Calculated properties

short-circuited TiC(001)/BaTiO3(001)/TiC(001) heterostructure with BaTiO3 in the tetragonal P4mm phase, 17 cation planes thick, ending in BaO, rock-salt TiC strained to fit the film, abrupt single-domain model
functional: TASK on r2SCAN+rVV10 geometries
remark: not checked against measurements; the electrode is strained by up to 8.2%; carriers spilled into the film in r2SCAN+rVV10, so barriers and fields reflect a pinned band edge, not the interface
electric field in the film perpendicular to the interfaces (positive in the polarisation direction): 1.0 MV/cm